Computed values

DFT-PBEsol predicts that K2SrIn (space group P4/mmm, No. 123) has a bulk modulus of 9 GPa.
DFT-HSE06 predicts that 9R-BaRuO3 (space group R-3m, No. 166) (shear strain of +1.8% between the [1-100] and [11-20] directions) has a density of states within about 0.4 eV of the Fermi level of 0.355 states/eV per atom, an energy relative to the unstrained cell of 0.717 meV/atom and a shear stress of 0.920 GPa.
DFT-PBEsol predicts that Nb2Mo2CN2 (space group Imm2, No. 44) has a lowest optical phonon at the zone centre (negative if imaginary) of -131.0 cm⁻¹.
DFT-PBEsol predicts that Cs2Se2O5 (space group P1) has a mean electronic relative permittivity of 2.517 and a long-wavelength refractive index (mean over directions) of 1.586.
r2SCAN+rVV10 gives vacancy-ordered double perovskite Cs2TeBr6 a calculated smallest direct gap of 2.461 eV.
DFT (LDA) gives TaZrTi2N4 (space group Pmm2, No. 25) (remark: doubtful: it includes the strain energy of another functional's geometry) an energy of formation of -1.92 eV/atom.
optPBE-vdW gives V3S5Se (space group P3m1) (on the lattice of Mo3S5Se) a density of states within about 0.2 eV of the Fermi level of 0.431 states/eV per atom, a spin polarisation near the Fermi level of -58.72 % and a largest spin moment on one atom of 0.872 μB.
DFT-r2SCAN gives Ag2HgGeTeS3 (space group Cm) a density of 5.924 g/cm³, a mean distance to the nearest neighbour of 2.404 Å, a lattice constant a of 8.343 Å, a lattice constant b of 8.044 Å, a lattice constant c of 7.192 Å and a β of the conventional cell of 124.1 °.